Computed values

[DFT (r2SCAN)] Cu at the Σ3 (111)[1-10] symmetric tilt grain boundary in bcc Mo, one solute atom per 0.69 nm² (remark: not checked against measurements): E(solute at its as-cleaved free-surface site) − E(solute on a substitutional site in bulk Mo) = -1.23 eV